Compound, Symmetry, Theory, Magnetic moment [μB per atom]
MnFe2Ir, P4/mmm, r²SCAN, 0.46
Rb3Ce3MgS8, "R-3m, no. 166", r2SCAN+rVV10, 0.07
Mg2FeI6, "C2/m, no. 12", r2SCAN+U+rVV10, 0.00
GaTi4Te8, "F-43m, no. 216", r2SCAN+rVV10, 0.00
K3Eu(PO4)2, "P21/m, no. 11", r²SCAN, 0.43
FeCoP4, P2/m, r²SCAN, 0.00
CrNi2Pt9, "P4/mmm, no. 123", r²SCAN, 0.00
Y6GaSe4, "Cmcm, no. 63", r2SCAN+rVV10, 0.12
TlPdScCl6, "P312, no. 149", r2SCAN+rVV10, 0.00
TiW, P21/m, r²SCAN, 0.00
CrMn6Co5, "Cmmm, no. 65", r²SCAN, 1.77
HfTiCu4, "Cmmm, no. 65", r²SCAN, 0.00
Mn3CuAl4, "P4/mmm, no. 123", r²SCAN, 0.00
V3IrN, "Cmcm, no. 63", r²SCAN, 0.00
NbVMn, "Imma, no. 74", r²SCAN, 0.00
CaMgCoF6, "P-31c, no. 163", r2SCAN+U, 0.33